Simulation summary

With r2SCAN + defect scattering theory, we obtain for Sb_Mo in MoSi2 (I4/mmm) (remark: not checked against measurements; only the initial slope, as a whole at.% may add far less; may not be converged with the cell's size) a direction-averaged residual resistivity per atomic percent in the dilute limit of 438 μΩ cm per at.%, a specific residual resistivity along the a axis (dilute limit) of 553 μΩ cm per at.% and a residual resistivity increase per at.% of defects along [001], dilute limit of 209 μΩ cm per at.%.
Calculations on the monoclinic polymorph of HfO2 (P21/c) with 12.5% overall cation-site Ce occupancy built up by filling adjacent cation layers in turn parallel to the bc plane of the polar phase (σ = 0, Hf28Ce4O64 supercell) with r2SCAN+rVV10 (remark: not checked against measurements) yield an energy difference from the polar Pca2_1 phase, E − E(Pca2_1) of -23.0 meV per formula unit.
Calculations on the overall reaction NbBr5(g) + (9/2) SiH3CH3(g) = NbSi2(s) + (5/2) SiBr2(g) + (27/4) H2(g) + (9/2) CH3(g) with CCSD(T) with measured sublimation enthalpies and rev-vdW-DF2's formation energy of the solid yield a change in enthalpy on reaction, ΔH, at 298 K of 9.82 eV.
Calculations on adsorbed CH4 on bare Ru(0001) (intact molecule, surface coverage 0.99 nm^-2) with r2SCAN+rVV10 yield a deformation energy of the substrate of 0.01 eV, an E_def(adsorbate) of 0.01 eV, an interaction energy of the strained adsorbate and surface in the distortion/interaction analysis of -0.21 eV, a nonlocal dispersion component of E_ads of -0.15 eV, a ΔZPVE upon adsorption of 0.00 eV and a highest normal-mode wavenumber of the adsorbate in the harmonic approximation of 3148 cm⁻¹.